{"compound": "titanium monosilicide(010) slab", "space_group": "Cmmm", "system": "6.2 Å film", "method": "r²SCAN", "calculated E_g [eV]": 0.00, "lab value": "bulk TiSi (Pnma): band gap = 0 eV (metallic, no gap)"}
{"compound": "InGa₂Sb₃(110) slab", "space_group": "Cmc2₁", "system": "8.6 Å film", "method": "r2SCAN+D4+SOC", "remark": "doubtful: it includes the strain energy of another functional's geometry", "surface formation energy [J/m2]": 0.53}